Formula & Space group & Functional & Result \\
\hline
cesium hexachlorogermanate (Cs₂GeCl₆) & No. 225 & HSE06@PBE & calculated bandgap energy 3.52 eV \\
InSbNAs & No. 156 & r2SCAN & average volume per atom 22.6 A^3/atom \\